First-principles data

rev-vdW-DF2 run on RuCl3 adsorbed on Ru(0001) (remark: this method missed its lab check on binding energies; some starts fell apart, so it may be short-lived) finished: Gibbs free energy change on adsorption (harmonic) at 200 °C and 10 Pa = -3.87 eV, Gibbs free energy change on adsorption (harmonic) at 300 °C and 10 Pa = -3.58 eV, Gibbs free energy change on adsorption (harmonic) at 400 °C and 10 Pa = -3.31 eV
r²SCAN+rVV10//rev-vdW-DF2 run on HCl adspecies on the Si termination of tetragonal MoSi2(112) (remark: the same calculation in rev-vdW-DF2 missed its lab check on binding energies) finished: Gibbs free energy change on adsorption (harmonic) at 200 °C and 10 Pa = 0.67 eV, Gibbs free energy change on adsorption (harmonic) at 300 °C and 10 Pa = 0.87 eV, Gibbs free energy change on adsorption (harmonic) at 400 °C and 10 Pa = 1.06 eV